At the HSEsol level, ordered ThNBr0.75Cl0.25 in I4mm, no. 107 shows a calculated band gap of 3.65 eV.
At the HSE06 level, PbTiF6 in Fm-3m, no. 225 (-3% [001] uniaxial strain) shows a calculated band gap of 5.23 eV.
According to r2SCAN, BaYCuSe3 in Cmcm, no. 63 (biaxially strained by -3% in the (001) plane) has a calculated band gap of 1.11 eV.
At the PBEsol level, ordered In0.5Ga0.25Al0.25Se in C2, no. 5 (+4.5% biaxial strain parallel to (001), zero out-of-plane strain) shows a calculated band gap of 1.29 eV.